Simulation summary

indium gallium zinc oxide (ZnInGaO$_4$) in R3m, rhombohedral, vanadium on the Ga site, in the growth that favours it most, with chemical potentials relative to the elements of -3.46 eV for V and -2.04 eV for Ga by r2SCAN with HSE06 band edges (remark: not checked against measurements) -> formation energy at the VBM for charge state +2 -3.79 eV, formation energy at the VBM for charge state +1 -2.09 eV, formation energy at the VBM for charge state 0 0.56 eV, defect formation enthalpy with the Fermi energy at midgap -0.77 eV
amorphous SiO2, reaction Si-O + CH3OH → Si-OCH3 + H-O of one molecule with one Si-O bond, at one 1.62 Å bond picked for a low product, with the attacked Si bonded to 4 O, and the leaving O to 2 Si at an angle of 143° to the bond by transition-state theory on r2SCAN+rVV10 (remark: not checked against measurements; a learned potential made the glass; no tunnelling or back reaction) -> log10(A/s⁻¹) at 25 °C (ZPE term included in A) 14.4, common logarithm of the rate constant in s⁻¹ at T = 400 °C, given a molecule neighboring the bond 5.5, log10 of the reaction rate per bond in s⁻¹ at 400 °C, in equilibrium with the gas at 1 bar 0.1, log10(A/s⁻¹) at 400 °C (ZPE term included in A) 13.4, common logarithm of the rate constant in s⁻¹ at T = 900 °C, given a molecule neighboring the bond 8.5, log10 of the reaction rate per bond in s⁻¹ at 900 °C, in equilibrium with the gas at 1 bar 2.2